Computed values

* ordered Hf<sub>0.25</sub>Ti<sub>0.75</sub>Se<sub>2</sub> (P-3m1): r²SCAN+D3(BJ) density ρ 5.833 g cm⁻³, mean nearest-neighbour distance 2.566 Å, unit-cell edge length a 7.188 Å, c-axis lattice parameter 6.069 Å, average distance between Hf and its 6 nearest neighbours 2.630 Å, average distance between Ti and its 6 nearest neighbours 2.561 Å
* intermetallic Li<sub>3</sub>Ag<sub>8</sub> (C2/m): r2SCAN meta-GGA density ρ 8.069 g cm⁻³, mean nearest-neighbour distance 2.834 Å, unit-cell edge length a 9.083 Å, b lattice parameter 4.054 Å, c-axis lattice parameter 10.20 Å, β (conventional cell) 104.4 degrees